First-principles data

low-density amorphous InGaZnO4 (4.75 g/cm³), O atom (bonded to 1 In and 2 Ga at 1.86 to 2.23 Å), pristine structure from quench run 5 / r2SCAN with semicore states (remark: such values missed their lab check; a learned potential made the glass) / electric quadrupole coupling constant C_Q of the O-17 nucleus 4.81 MHz